Computed values

Compound, System, Theory, Remark, Result
"loss of one H atom from adsorbed CH3C(O)2CHC(CH2)O to the Ru(10-15) surface, leaving CH3C(O)2CHC(CH)O* and H*", -, RPBE//rev-vdW-DF2, not checked against measurements, ΔrE for separately adsorbed species 0.32 eV
reaction MoH(cyclo[CCHCHCHCH])(CO)3* → MoH(CO)3* + cyclo[CCHCHCHCH]* on Mo(110), -, optB88-vdW//rev-vdW-DF2, this method puts whole depositions too far uphill, ΔrE for separately adsorbed species -0.42 eV
amorphous SiO2 with 4.1 OH/nm², "reaction O-[C5H13O2Si]* + Ru(EtCp)(dmpd) → O-Ru(EtCp)* + [C5H13O2Si]dmpd (Ru(EtCp)(dmpd) = (2,4-dimethylpentadienyl)(ethylcyclopentadienyl)ruthenium) at a full inhibitor layer of trimethoxy(propyl)silane (bound by Si(nPr)(OMe)3 + H* → SiC5H13O2* + CH4O; 2.8 per nm²), less one molecule per cell,, 1.45 nm² supercell", optB88-vdW//r²SCAN+rVV10, not checked against measurements; one patch of a glass that a learned potential made; the slab has a lower form, energy change of reaction from isolated reactants to adsorbed products 1.65 eV